First-principles data

1. PbO2 [Pnma]: Meep, on r²SCAN WGP extinction ratio at 248 nm 13.4 dB, transmittance of the wire-grid polariser at a wavelength of 248 nm 58 %
2. wurtzite-stannite MnCu2SiS4: Meep, on r²SCAN with the gap of HSE06 WGP extinction ratio at 248 nm 22.6 dB, transmittance of the wire-grid polariser at a wavelength of 248 nm 48 %
3. orthorhombic NiTiSi: Meep, on r²SCAN WGP extinction ratio at 248 nm 34.3 dB, transmittance of the wire-grid polariser at a wavelength of 248 nm 44 %
4. SnPdS [P213, cubic]: Meep, on r²SCAN with the gap of HSE06 WGP extinction ratio at 248 nm 25.1 dB, transmittance of the wire-grid polariser at a wavelength of 248 nm 45 %